Calculated properties

Q: What does SevenNet-l3i5 (machine-learned potential) give for monoclinic Mn2S4Ti [C2/m, #12]?
A: The lowest zone-center optical phonon frequency (negative if imaginary) is 122.2 cm⁻¹.

Task: estimate the r2SCAN meta-GGA result for Mn substituting for Mg in MgYAu2 [P63/mmc] (1 in 8).
Answer: unit cell dimension a 4.629 Å, c-axis length 9.041 Å, mean dopant-site bond length (CN = 6) 2.765 Å and volume change per atom -0.301 %

Task: estimate the r2SCAN meta-GGA result for Ni_Co in hexagonal Co3SiU2 [P6_3/mmc, #194] (16.7% Ni doping).
Answer: DOS near EF (about ±0.4 eV) 0.937 states/eV per atom and spin polarization near the Fermi level 19.48 %

Task: estimate the HSE06 hybrid DFT result for V_Cu[0] (next to 4 Cu and 8 Pt) in triclinic CuPt2 [P-1, #2] (36-atom supercell, Pt-rich conditions) (remark: doubtful: it includes the strain energy of another functional's geometry).
Answer: formation enthalpy 0.90 eV

Q: What does DFT (PBEsol) give for orthorhombic HfO4Zn2(010) surface [Pbam, #55] (9.6-Å-thick slab)?
A: The absorptance of the freestanding film at 589 nm is 0.000 % and the absorptance of the freestanding film at 193 nm is 16.47 %.

Task: estimate the optB88-vdW result for tetragonal GaNbZn(100) surface [P4/nmm, #129] (3.7-Å-thick slab).
Answer: computed band-gap energy 0.00 eV

Q: What does DFT (PBEsol) give for Bi_Se (4-fold site) in orthorhombic CsSe3YZn [Cmcm, #63] (substituted fraction x = 1/18) (remark: doubtful)?
A: The substitutional energy is 3.07 eV.

Task: estimate the HSE06 hybrid DFT result for Cl_Pd[0] in monoclinic Cl2PdSe6 [P2_1/c, #14] (36-atom supercell, elemental reference states) (remark: doubtful: it includes the strain energy of another functional's geometry).
Answer: formation enthalpy 3.00 eV